First-principles data

compound  symmetry  case  theory  remark  result
RhSi2  C2/m  Pt_Rh defect, substituted fraction x = 1/12  SOGGA11  doubtful  D(E) averaged from about 0.4 eV below to about 0.4 eV above E_F 0.247 states/eV per atom
CaIr2RhAl4  R-3m  Ru substituting for Ir, 12.5% Ru  DFT (PBEsol)  -  D(E) averaged from about 0.4 eV below to about 0.4 eV above E_F 0.257 states/eV per atom
Nb2B3  C2/c  Al_B defect (site 1 of 3), substituted fraction x = 1/30  HSE12  -  D(E) averaged from about 0.4 eV below to about 0.4 eV above E_F 0.226 states/eV per atom
Co2Ge  P4/nmm  -  HSE06 hybrid DFT  -  D(E) averaged from about 0.4 eV below to about 0.4 eV above E_F 0.307 states/eV per atom; near-E_F spin polarization 6.40 %; largest local spin magnetic moment μ_spin 1.924 Bohr magnetons
D019 WCo3  P63/mmc  -  HSE06 hybrid DFT  -  D(E) averaged from about 0.4 eV below to about 0.4 eV above E_F 0.354 states/eV per atom; near-E_F spin polarization 12.49 %; largest local spin magnetic moment μ_spin 1.108 Bohr magnetons
Mn7Fe9  Pm-3m  Mo_Mn defect (site 3 of 3), substituted fraction x = 1/14  r2SCAN meta-GGA  doubtful: the cell isn't fully relaxed  D(E) averaged from about 0.4 eV below to about 0.4 eV above E_F 1.096 states/eV per atom; near-E_F spin polarization -55.82 %; total spin magnetic moment of the cell 90.89 Bohr magnetons; largest local spin magnetic moment μ_spin 3.454 Bohr magnetons
Sc8As3SeS4  R-3m  Te_S defect (site 1 of 2), substituted fraction x = 1/8  DFT (PBEsol)  -  D(E) averaged from about 0.4 eV below to about 0.4 eV above E_F 0.434 states/eV per atom
Sc5PSe4  I4/m  Cl_Se defect, substituted fraction x = 1/12  HSE06 hybrid DFT  -  D(E) averaged from about 0.4 eV below to about 0.4 eV above E_F 0.311 states/eV per atom
Sr2Pt3PdSi4  P-4m2  Pd_Si^{×} defect (site 1 of 3), cell size N_atoms = 30  DFT (PBEsol)  -  D(E) averaged from about 0.4 eV below to about 0.4 eV above E_F 0.510 states/eV per atom
Ti12NiAl3  P4/mmm  neutral Ti vacancy (site 4 of 5), 32-atom cell  HSE06 hybrid DFT  -  D(E) averaged from about 0.4 eV below to about 0.4 eV above E_F 0.862 states/eV per atom
Sc4PtAu3  Pmmm  -  r²SCAN+D3(BJ)  -  D(E) averaged from about 0.4 eV below to about 0.4 eV above E_F 0.665 states/eV per atom
Sr2Cu4GeP3  P-4m2  -  HSEsol  -  D(E) averaged from about 0.4 eV below to about 0.4 eV above E_F 0.236 states/eV per atom
Mg2La3B  P2/m  -  mBEEF  doubtful: the average over energy may be far from the value at the Fermi level itself, and can even change the other way  D(E) averaged from about 0.4 eV below to about 0.4 eV above E_F 0.877 states/eV per atom
Y3Au4Si4  Immm  Ag substituting for Au (3-fold site), 25% Ag  AM05  -  D(E) averaged from about 0.4 eV below to about 0.4 eV above E_F 0.391 states/eV per atom
Cs2WSBr5  I4mm  As_S defect, substituted fraction x = 1/4  DFT (PBEsol)  doubtful: the average over energy may be far from the value at the Fermi level itself, and can even change the other way  D(E) averaged from about 0.4 eV below to about 0.4 eV above E_F 0.378 states/eV per atom
Mg2TaPd9  P4/mmm  -  r2SCAN meta-GGA  -  D(E) averaged from about 0.4 eV below to about 0.4 eV above E_F 0.658 states/eV per atom